Simulation summary

MoO(OH)* fragmentation step giving MoO* + OH* on an Mo(111) slab
functional: RPBE//rev-vdW-DF2
remark: no saddle was found on the path
barrier along the proposed path, relative to the adsorbed reactant: 0.42 eV

the reaction Al(N(CH3)2)F2* → Al(N(CH3)2)F* + F* on Al/Co-terminated CoAl(110)
functional: r²SCAN+rVV10//rev-vdW-DF2
remark: the same calculation in rev-vdW-DF2 missed its lab check; no saddle was found on the path; the slab's lower magnetic state isn't used; the top lies below the separated reactants or products
barrier along the proposed path, relative to the adsorbed reactant: 0.46 eV
E_max(proposed path) − E(gas-phase reactant): -1.96 eV

F atom transfer from adsorbed SiF2CH3 to the Si-terminated (112) surface of tetragonal MoSi2, leaving SiFCH3*
functional: RPBE//rev-vdW-DF2
remark: no saddle was found on the path
barrier along the proposed path, relative to the adsorbed reactant: 0.66 eV

IrF2* dissociation to IrF* + F* at the (211) surface of iridium
functional: rev-vdW-DF2
remark: this method missed its lab check; no saddle was found on the path
barrier along the proposed path, relative to the adsorbed reactant: 0.06 eV